Relaxed structures from a DFT study of NH2 adsorbed on Mo(110) precovered with 3.6 PF3 per nm²

They can include metastable forms and reference structures, such as a clean host or a free molecule. Learned potentials proposed many of the starting structures, and made any amorphous part.

A slab (F12H2Mo64NP4), relaxed in rev-vdW-DF2 with the first 32 atoms held:
83
Lattice="10.9074 0 0 -3.6358 10.2836 0 0 0 22.5" pbc="T T F"
Mo 0 0 6
Mo 2.727 0 6
Mo 5.454 0 6
Mo 8.181 0 6
Mo -0.909 2.571 6
Mo 1.818 2.571 6
Mo 4.545 2.571 6
Mo 7.272 2.571 6
Mo -1.818 5.142 6
Mo 0.909 5.142 6
Mo 3.636 5.142 6
Mo 6.363 5.142 6
Mo -2.727 7.713 6
Mo 0 7.713 6
Mo 2.727 7.713 6
Mo 5.454 7.713 6
Mo 0.909 1.285 8.226
Mo 3.636 1.285 8.226
Mo 6.363 1.285 8.226
Mo 9.089 1.285 8.226
Mo 0 3.856 8.226
Mo 2.727 3.856 8.226
Mo 5.454 3.856 8.226
Mo 8.181 3.856 8.226
Mo -0.909 6.427 8.226
Mo 1.818 6.427 8.226
Mo 4.545 6.427 8.226
Mo 7.272 6.427 8.226
Mo -1.818 8.998 8.226
Mo 0.909 8.998 8.226
Mo 3.636 8.998 8.226
Mo 6.363 8.998 8.226
Mo 0.006 0.015 10.449
Mo 4.555 2.588 10.446
Mo 7.253 2.55 10.444
Mo 3.618 5.129 10.442
Mo -1.823 5.155 10.443
Mo 5.46 7.706 10.413
Mo -0.927 10.269 10.444
Mo 5.445 0.005 10.477
Mo 1.823 2.573 10.471
Mo 9.995 2.574 10.483
Mo 0.902 5.148 10.492
Mo 6.366 5.146 10.49
Mo 0.017 7.702 10.482
Mo 2.742 7.71 10.467
Mo 8.179 7.701 10.477
Mo 4.551 10.279 10.479
Mo 3.609 1.314 12.637
Mo 6.388 1.305 12.619
Mo 9.071 1.268 12.607
Mo 0.013 3.814 12.591
Mo 2.737 3.867 12.622
Mo 5.44 3.88 12.605
Mo 8.164 3.867 12.647
Mo 4.516 6.445 12.645
Mo 7.321 6.433 12.642
Mo -1.804 9.002 12.586
Mo 0.944 9.021 12.579
Mo 3.637 9.007 12.602
Mo 0.899 1.269 12.655
Mo 1.815 6.384 12.703
Mo -0.906 6.484 12.677
Mo 6.39 9.04 12.67
N 0.455 6.508 14.375
P 4.315 0.831 14.794
P 7.119 9.681 14.787
P 8.855 3.762 14.868
F 0.487 0.918 15.039
H 0.489 5.701 15.007
P 4.444 6.497 15
H 0.424 7.347 14.963
F -0.416 3.734 15.145
F 5.814 1.236 15.272
F 0.817 9.562 15.288
F -2.556 8.962 15.542
F 8.547 2.544 15.838
F 3.715 5.326 15.801
F 3.729 7.702 15.762
F 8.59 4.913 15.93
F 5.775 6.511 15.872
F 3.595 1.328 16.114
F 6.184 9.75 16.07

A slab (F12H2Mo64NP4), relaxed in rev-vdW-DF2 with the first 32 atoms held:
83
Lattice="10.9074 0 0 -3.6358 10.2836 0 0 0 22.5" pbc="T T F"
Mo 0 0 6
Mo 2.727 0 6
Mo 5.454 0 6
Mo 8.181 0 6
Mo -0.909 2.571 6
Mo 1.818 2.571 6
Mo 4.545 2.571 6
Mo 7.272 2.571 6
Mo -1.818 5.142 6
Mo 0.909 5.142 6
Mo 3.636 5.142 6
Mo 6.363 5.142 6
Mo -2.727 7.713 6
Mo 0 7.713 6
Mo 2.727 7.713 6
Mo 5.454 7.713 6
Mo 0.909 1.285 8.226
Mo 3.636 1.285 8.226
Mo 6.363 1.285 8.226
Mo 9.089 1.285 8.226
Mo 0 3.856 8.226
Mo 2.727 3.856 8.226
Mo 5.454 3.856 8.226
Mo 8.181 3.856 8.226
Mo -0.909 6.427 8.226
Mo 1.818 6.427 8.226
Mo 4.545 6.427 8.226
Mo 7.272 6.427 8.226
Mo -1.818 8.998 8.226
Mo 0.909 8.998 8.226
Mo 3.636 8.998 8.226
Mo 6.363 8.998 8.226
Mo 8.206 0.003 10.427
Mo 1.814 2.551 10.447
Mo 4.547 2.593 10.439
Mo 6.357 5.124 10.436
Mo 7.284 2.567 10.482
Mo 9.983 2.581 10.48
Mo 0.919 5.136 10.478
Mo 3.643 5.158 10.456
Mo 9.079 5.16 10.469
Mo -2.724 7.729 10.451
Mo 0.001 7.712 10.476
Mo 2.711 7.694 10.453
Mo 5.457 7.713 10.489
Mo -0.916 10.268 10.456
Mo 1.819 10.282 10.487
Mo 7.263 10.281 10.473
Mo 0.891 1.298 12.595
Mo 6.331 1.269 12.573
Mo 5.447 3.83 12.61
Mo 0.007 3.887 12.579
Mo -0.904 6.418 12.602
Mo 4.574 6.406 12.605
Mo 1.819 6.467 12.627
Mo -1.831 8.996 12.623
Mo 0.914 9 12.624
Mo 3.642 8.991 12.65
Mo 6.338 9.036 12.636
Mo 3.613 1.209 12.686
Mo 9.129 1.29 12.68
Mo 2.756 3.844 12.658
Mo 8.138 3.823 12.697
Mo 7.276 6.409 12.65
N 8.655 2.555 14.373
P 2.789 0.602 14.768
P 1.994 4.428 14.77
P 7.78 6.39 14.936
H 7.875 2.304 14.991
H 9.448 2.79 14.981
P 3.481 8.952 14.998
F -1.347 9.339 15.076
F 1.818 6.004 15.174
F 0.486 4.032 15.26
F 1.408 1.228 15.371
F -1.57 6.353 15.377
F 2.055 8.835 15.705
F 4.181 7.802 15.848
F 7.312 5.212 15.899
F 7.373 7.58 15.905
F 4.008 10.171 15.88
F 3.597 0.751 16.125
F 2.692 4.016 16.132

A slab (F12H2Mo64NP4), relaxed in rev-vdW-DF2 with the first 32 atoms held:
83
Lattice="10.9074 0 0 -3.6358 10.2836 0 0 0 22.5" pbc="T T F"
Mo 0 0 6
Mo 2.727 0 6
Mo 5.454 0 6
Mo 8.181 0 6
Mo -0.909 2.571 6
Mo 1.818 2.571 6
Mo 4.545 2.571 6
Mo 7.272 2.571 6
Mo -1.818 5.142 6
Mo 0.909 5.142 6
Mo 3.636 5.142 6
Mo 6.363 5.142 6
Mo -2.727 7.713 6
Mo 0 7.713 6
Mo 2.727 7.713 6
Mo 5.454 7.713 6
Mo 0.909 1.285 8.226
Mo 3.636 1.285 8.226
Mo 6.363 1.285 8.226
Mo 9.089 1.285 8.226
Mo 0 3.856 8.226
Mo 2.727 3.856 8.226
Mo 5.454 3.856 8.226
Mo 8.181 3.856 8.226
Mo -0.909 6.427 8.226
Mo 1.818 6.427 8.226
Mo 4.545 6.427 8.226
Mo 7.272 6.427 8.226
Mo -1.818 8.998 8.226
Mo 0.909 8.998 8.226
Mo 3.636 8.998 8.226
Mo 6.363 8.998 8.226
Mo 10.901 0.007 10.413
Mo 1.836 2.584 10.442
Mo 7.277 2.558 10.443
Mo 0.898 5.125 10.446
Mo -1.8 5.163 10.444
Mo 2.746 7.727 10.443
Mo 5.447 7.698 10.449
Mo 2.712 0.003 10.467
Mo 5.437 0.011 10.481
Mo 8.182 0.011 10.477
Mo 4.552 2.564 10.492
Mo 9.995 2.567 10.489
Mo 3.63 5.14 10.47
Mo 6.366 5.139 10.483
Mo 0.009 7.707 10.477
Mo 8.175 7.717 10.479
Mo 0.937 1.268 12.644
Mo 9.04 1.279 12.642
Mo 0.014 3.832 12.605
Mo 2.717 3.845 12.621
Mo 8.196 3.846 12.646
Mo 5.44 3.898 12.592
Mo -0.934 6.409 12.621
Mo 1.845 6.399 12.637
Mo 7.29 6.445 12.607
Mo -1.819 8.989 12.602
Mo 0.874 8.975 12.577
Mo 3.622 8.994 12.586
Mo 6.359 1.228 12.677
Mo 3.637 1.328 12.702
Mo 4.554 6.444 12.655
Mo 6.335 8.956 12.67
N 4.997 1.198 14.374
P 1.132 6.868 14.795
P 5.613 8.311 14.789
P 7.504 3.941 14.867
H 5.027 0.357 14.961
P 1.009 1.203 14.999
H 4.963 2.003 15.008
F 4.966 6.792 15.038
F 5.867 3.974 15.143
F -0.38 6.475 15.253
F 1.011 8.41 15.315
F 4.39 9.033 15.554
F 1.743 2.366 15.807
F 7.815 5.154 15.843
F -1.916 10.274 15.754
F -0.322 1.189 15.872
F 7.764 2.784 15.925
F 1.831 6.334 16.112
F 6.555 8.231 16.066

A slab (F12H2Mo64NP4), relaxed in rev-vdW-DF2 with the first 32 atoms held:
83
Lattice="10.9074 0 0 -3.6358 10.2836 0 0 0 22.5" pbc="T T F"
Mo 0 0 6
Mo 2.727 0 6
Mo 5.454 0 6
Mo 8.181 0 6
Mo -0.909 2.571 6
Mo 1.818 2.571 6
Mo 4.545 2.571 6
Mo 7.272 2.571 6
Mo -1.818 5.142 6
Mo 0.909 5.142 6
Mo 3.636 5.142 6
Mo 6.363 5.142 6
Mo -2.727 7.713 6
Mo 0 7.713 6
Mo 2.727 7.713 6
Mo 5.454 7.713 6
Mo 0.909 1.285 8.226
Mo 3.636 1.285 8.226
Mo 6.363 1.285 8.226
Mo 9.089 1.285 8.226
Mo 0 3.856 8.226
Mo 2.727 3.856 8.226
Mo 5.454 3.856 8.226
Mo 8.181 3.856 8.226
Mo -0.909 6.427 8.226
Mo 1.818 6.427 8.226
Mo 4.545 6.427 8.226
Mo 7.272 6.427 8.226
Mo -1.818 8.998 8.226
Mo 0.909 8.998 8.226
Mo 3.636 8.998 8.226
Mo 6.363 8.998 8.226
Mo 0.015 0.017 10.436
Mo 4.544 2.598 10.441
Mo 7.254 2.55 10.436
Mo -1.825 5.164 10.44
Mo 5.46 7.707 10.427
Mo -0.916 10.265 10.441
Mo 5.449 0 10.474
Mo 1.823 2.568 10.463
Mo 9.993 2.575 10.48
Mo 0.906 5.145 10.495
Mo 3.617 5.135 10.463
Mo 6.364 5.148 10.485
Mo 0.014 7.703 10.486
Mo 2.746 7.713 10.473
Mo 8.179 7.707 10.479
Mo 4.558 10.276 10.479
Mo 0.897 1.253 12.61
Mo 3.606 1.298 12.633
Mo 6.387 1.313 12.586
Mo 9.085 1.291 12.605
Mo -0.006 3.796 12.567
Mo 5.462 3.854 12.601
Mo 8.165 3.875 12.648
Mo -1.828 9.008 12.596
Mo 0.927 9.021 12.607
Mo 3.621 9.008 12.62
Mo 2.72 3.84 12.673
Mo 1.802 6.411 12.686
Mo 4.48 6.37 12.678
Mo 7.31 6.425 12.65
Mo -0.91 6.473 12.683
Mo 6.369 8.972 12.653
N 0.443 6.396 14.372
P 3.943 0.658 14.84
P 4.067 5.52 14.808
P 5.682 9.198 14.879
P 8.566 3.926 14.96
F 2.933 4.288 15.022
H 0.495 5.564 14.97
H 0.415 7.208 14.998
F 0.843 9.391 15.13
F 4.075 9.194 15.191
F -0.829 3.748 15.511
F 9.624 0.217 15.743
F 5.152 4.768 15.713
F 5.019 1.331 15.795
F 8.256 5.224 15.828
F 2.777 0.56 15.915
F 7.907 2.875 15.943
F 3.459 6.384 16.003
F 6.05 8.146 16.007

A slab (F12H2Mo64NP4), relaxed in rev-vdW-DF2 with the first 32 atoms held:
83
Lattice="10.9074 0 0 -3.6358 10.2836 0 0 0 22.5" pbc="T T F"
Mo 0 0 6
Mo 2.727 0 6
Mo 5.454 0 6
Mo 8.181 0 6
Mo -0.909 2.571 6
Mo 1.818 2.571 6
Mo 4.545 2.571 6
Mo 7.272 2.571 6
Mo -1.818 5.142 6
Mo 0.909 5.142 6
Mo 3.636 5.142 6
Mo 6.363 5.142 6
Mo -2.727 7.713 6
Mo 0 7.713 6
Mo 2.727 7.713 6
Mo 5.454 7.713 6
Mo 0.909 1.285 8.226
Mo 3.636 1.285 8.226
Mo 6.363 1.285 8.226
Mo 9.089 1.285 8.226
Mo 0 3.856 8.226
Mo 2.727 3.856 8.226
Mo 5.454 3.856 8.226
Mo 8.181 3.856 8.226
Mo -0.909 6.427 8.226
Mo 1.818 6.427 8.226
Mo 4.545 6.427 8.226
Mo 7.272 6.427 8.226
Mo -1.818 8.998 8.226
Mo 0.909 8.998 8.226
Mo 3.636 8.998 8.226
Mo 6.363 8.998 8.226
Mo -0.887 2.587 10.436
Mo 3.644 5.154 10.442
Mo -0.023 7.708 10.444
Mo 2.74 0.003 10.474
Mo 5.461 0.014 10.46
Mo 1.818 2.555 10.453
Mo 4.544 2.571 10.469
Mo 7.278 2.564 10.476
Mo 0.921 5.144 10.473
Mo 6.349 5.128 10.457
Mo 9.08 5.146 10.46
Mo -2.73 7.742 10.452
Mo 2.713 7.717 10.485
Mo 5.446 7.712 10.468
Mo -3.631 10.273 10.502
Mo 4.546 10.252 10.461
Mo 0.938 1.334 12.612
Mo 3.652 1.273 12.626
Mo 6.333 1.291 12.614
Mo 9.104 1.287 12.639
Mo 5.445 3.834 12.62
Mo -0.02 3.878 12.581
Mo 8.211 3.858 12.606
Mo 7.23 6.338 12.633
Mo -0.945 6.429 12.586
Mo 1.803 6.404 12.608
Mo 4.49 6.425 12.616
Mo 3.695 8.976 12.623
Mo 2.71 3.807 12.664
Mo -1.835 8.943 12.721
Mo 0.856 9.02 12.656
Mo 6.392 9.029 12.713
N -3.156 9.062 14.412
P 6.351 5.72 14.686
P 8.432 1.587 14.848
P 2.033 3.175 14.796
P 1.629 8.609 14.814
H 7.802 8.251 15.037
H -3.202 9.902 14.999
F 1.307 1.685 15.056
F 5.878 4.191 15.076
F 3.226 8.85 15.126
F 6.844 1.418 15.2
F 4.912 6.356 15.187
F 1.593 7.148 15.477
F 8.608 2.961 15.638
F 0.912 3.948 15.642
F 8.938 0.651 16.031
F 3.042 3 16.014
F 7.07 5.989 16.089
F 1.123 9.389 16.096
